1. MgCu2-type ZrFe2(110), top layer half a plane of Fe, then ZrFe: r²SCAN μ_loc (topmost Fe atoms) 2.94 Bohr magnetons, μ_loc (topmost Zr atoms) 0.75 Bohr magnetons
2. orthorhombic C1 N4 Si2 (Aea2, No. 41), tungsten at an interstitial site (W_i): r²SCAN with HSE06 band edges (remark: further charges may be stable) ZPL energy for electron capture by the +1 charge state 3.85 eV, Franck–Condon shift for electron capture at charge +1 1.37 eV, average phonon energy ⟨ħω⟩ for electron trapping at a defect of charge +1 59 meV, lower-bound estimate of the Huang–Rhys parameter S for electron trapping in charge state +1 23.5, classical CC-diagram barrier to nonradiative electron trapping by a defect of charge +1 1.12 eV, Eem (radiative e⁻ capture, initial charge +1) 2.48 eV
3. monoclinic CoGe(510), top layer Ge, then Ge and 4 Co: r²SCAN surface energy 1.7 J m⁻²
4. tetragonal N1 V8(110) (P42/mnm, No. 136), top layer V4N2, then V: r²SCAN work function φ 3.8 eV